DFT results

[r2SCAN molecular dynamics] AlN(0001) with NH2 on three in four of the top Al atoms and NH3 on the rest, one impact of a neutral 25 eV Ar atom, along the normal, aimed 0.1 Å from the highest Al atom, closest distance of the line 0.75 Å to H 0.6 Å above the top and 0.90 Å to H 0.5 Å above the top, with the slab at 0 K, depths taken from the host's highest atom, positive beneath, negative above (remark: one trajectory, not a mean): depth of the projectile (at 1.2 fs) = -3.45 Å, depth of the projectile (at 7.1 fs) = -2.80 Å, depth of the projectile (at 13 fs) = -2.16 Å, depth of the projectile (at 20.3 fs) = -1.47 Å, depth of the projectile (at 32.4 fs) = -0.86 Å, depth of the projectile (at 56.9 fs) = -0.47 Å
[r2SCAN molecular dynamics] α-quartz SiO2(0001) with 9.7 geminal silanols per nm², one impact of a neutral 25 eV Ar atom, incident along the normal, aimed at a point 0.1 Å from the highest Si atom, on a line that passes 1.36 Å from O at the top and 1.42 Å from O 0.2 Å below the top, slab at 0 K, depths below the host's highest atom, negative above it (remark: one trajectory, not a mean): depth of the projectile (at 1.2 fs) = -3.02 Å, depth of the projectile (at 7.1 fs) = -2.37 Å, depth of the projectile (at 13 fs) = -1.73 Å, depth of the projectile (at 20.4 fs) = -1.01 Å, depth of the projectile (at 27.6 fs) = -0.53 Å, depth of the projectile (at 32.1 fs) = -0.39 Å
[r2SCAN molecular dynamics] fluorinated (-111) surface of monoclinic HfO2 with 18.3 fluorine atoms per square nanometer, one impact of a neutral 25 eV He atom, incidence ⊥ surface, F 1.14 Å off the incident axis at height 1.0 Å, Hf 1.30 Å off it at depth 0.5 Å, slab T = 0 K, depth from the top host atom (+ below, − above) (remark: the slab is thin for this impact; one trajectory, not a mean): depth of the projectile (at 312.8 fs) = 5.45 Å
[r2SCAN molecular dynamics] Si(100)-(2×1), with one F on each dimer atom, one impact of a neutral 15 eV Ar atom, incident along the normal, aimed at a point 0.1 Å from the middle of the widest gap between the top atoms, on a line that passes 1.89 Å from Si 1.2 Å below the top and 0.15 Å from Si 2.5 Å below the top, slab at 0 K, depths below the host's highest atom, negative above it (remark: one trajectory, not a mean): depth of the projectile (at 49.1 fs) = 0.47 Å, depth of the projectile (at 53.9 fs) = 0.71 Å, depth of the projectile (at 155.6 fs) = 0.88 Å, depth of the projectile (at 281.6 fs) = 0.15 Å, depth of the projectile (at 386.6 fs) = -1.75 Å, depth of the projectile (at 476.6 fs) = -3.64 Å
[r2SCAN molecular dynamics] bare p(2×2)-reconstructed Si0.5Ge0.5(100) surface with buckled dimers, one impact of a neutral 50 eV Ar atom, normal incidence, impact parameters 0.80 Å to top-layer Ge and 1.81 Å to Ge at depth 1.5 Å, slab at 0 K, depth measured from the topmost host atom, positive inward (remark: one trajectory, not a mean): depth of the projectile (at 24.1 fs) = -0.66 Å, depth of the projectile (at 30.4 fs) = -0.35 Å, depth of the projectile (at 42.5 fs) = 0.15 Å, depth of the projectile (at 75.5 fs) = 0.70 Å, depth of the projectile (at 198.7 fs) = -0.75 Å, depth of the projectile (at 276.7 fs) = -1.86 Å
[r2SCAN molecular dynamics] GaN(0001) with θ(Cl) = 3/4 ML, 1 ML being one per top Ga, one impact of a neutral 15 eV Ar atom, 0° incidence, aimed 0.1 Å from the midpoint of the widest opening between the uppermost atoms, line of flight 0.89 Å from a Ga atom lying 0.1 Å beneath the top and 0.96 Å from a N atom lying 0.7 Å beneath the top, T_slab = 0 K, depths below the topmost host atom (negative above) (remark: one trajectory, not a mean): depth of the projectile (at 1.3 fs) = -4.79 Å, depth of the projectile (at 8.9 fs) = -4.14 Å, depth of the projectile (at 16.6 fs) = -3.49 Å, depth of the projectile (at 24.7 fs) = -2.85 Å, depth of the projectile (at 33.5 fs) = -2.21 Å, depth of the projectile (at 43.6 fs) = -1.58 Å
[r2SCAN molecular dynamics] clean amorphous Al2O3 surface, one impact of a neutral 25 eV H atom, normal incidence, aimed 0.1 Å from the highest Al atom, along a line passing 0.10 Å from Al 0.5 Å below the top and 1.69 Å from O at the top, slab at 0 K, depths measured down from the host's highest atom, negative above it (remark: one trajectory, not a mean; a learned potential made the glass): depth of the projectile (at 0.1 fs) = -2.66 Å, depth of the projectile (at 1 fs) = -2.03 Å, depth of the projectile (at 1.9 fs) = -1.40 Å, depth of the projectile (at 2.9 fs) = -0.78 Å, depth of the projectile (at 4.1 fs) = -0.17 Å, depth of the projectile (at 4.5 fs) = -0.21 Å
[r2SCAN molecular dynamics] bare W(110) slab, one impact of a neutral 50 eV Ar atom, incidence angle 55° from the surface normal, impact parameters 1.28 and 1.59 Å to two top-layer W atoms, slab at 0 K, depth measured from the topmost host atom, positive inward (remark: one trajectory, not a mean): depth of the projectile (at 102.4 fs) = -4.34 Å
[r2SCAN molecular dynamics] monolayer of WSe2, one impact of a neutral 25 eV Xe atom, incident along the normal, on a line that passes 0.51 Å from Se at the top and 1.48 Å from W 1.7 Å below the top, slab at 0 K, depths below the host's highest atom, negative above it (remark: one trajectory, not a mean): depth of the projectile (at 75.3 fs) = -1.08 Å, depth of the projectile (at 119.7 fs) = -1.18 Å, depth of the projectile (at 161.7 fs) = -1.72 Å, depth of the projectile (at 203.7 fs) = -2.38 Å, depth of the projectile (at 239.7 fs) = -2.96 Å
[r2SCAN molecular dynamics] bare germanium (100) with p(2×2) dimer buckling, one impact of a neutral 25 eV Ar atom, straight down the normal, aimed 1.00 Å off the Ge atom sitting 1.6 Å below the top and 1.57 Å off the Ge atom sitting 3.0 Å below the top, slab at 0 K, depth measured downward from the host's highest atom, negative above (remark: one trajectory, not a mean): depth of the projectile (at 41.8 fs) = 1.03 Å, depth of the projectile (at 82.2 fs) = 1.72 Å, depth of the projectile (at 165.6 fs) = 1.28 Å, depth of the projectile (at 228.6 fs) = -0.26 Å, depth of the projectile (at 300.6 fs) = -2.52 Å
[r2SCAN molecular dynamics] clean amorphous InGaZnO4 surface, one impact of a neutral 25 eV Cl atom, normally incident, aimed 0.86 Å from O at depth 2.0 Å and 1.02 Å from Zn at depth 2.0 Å, substrate temperature 0 K, depths relative to the highest substrate atom, negative above it (remark: one trajectory, not a mean; a learned potential made the glass): depth of the projectile (at 32.7 fs) = 1.32 Å, depth of the projectile (at 49.4 fs) = 1.34 Å, depth of the projectile (at 101.9 fs) = 1.31 Å, depth of the projectile (at 143.1 fs) = 1.59 Å, depth of the projectile (at 185.1 fs) = 1.43 Å, depth of the projectile (at 269.7 fs) = 1.59 Å
[r2SCAN molecular dynamics] amorphous Si3N4 bearing fluorine and NH in a rearranged geometry, one impact of a neutral 15 eV Ar atom, 0° incidence, aimed 0.1 Å from the midpoint of the widest opening between the uppermost atoms, line of flight 0.24 Å from a H atom lying 1.7 Å beneath the top and 0.37 Å from a N atom lying 2.5 Å beneath the top, T_slab = 0 K, depths below the topmost host atom (negative above) (remark: one trajectory, not a mean; a learned potential made the glass): depth of the projectile (at 1.3 fs) = -1.24 Å, depth of the projectile (at 8.8 fs) = -0.60 Å, depth of the projectile (at 16.3 fs) = 0.03 Å, depth of the projectile (at 24.3 fs) = 0.65 Å, depth of the projectile (at 29.4 fs) = 0.96 Å, depth of the projectile (at 36.6 fs) = 1.28 Å
[r2SCAN molecular dynamics] WS2 monolayer, one impact of a neutral 25 eV Ar atom, normal impact on a slab at 0 K, aimed 0.1 Å off center in the widest gap between top atoms, with top S atoms 1.73 and 1.87 Å off the incident axis, signed depth from the topmost host atom, negative outward (remark: one trajectory, not a mean): depth of the projectile (at 80.7 fs) = 0.28 Å, depth of the projectile (at 164.4 fs) = -0.32 Å, depth of the projectile (at 195.8 fs) = -1.65 Å, depth of the projectile (at 204.8 fs) = -2.31 Å, depth of the projectile (at 222.1 fs) = -3.61 Å